Within DFT (r2SCAN), neutral antisite Sn on the Pt sublattice in monoclinic Sn2Pt2S7Te (space group Cm, #8) (24-atom cell, from the pure elements) is found to have a formation energy of 0.08 eV.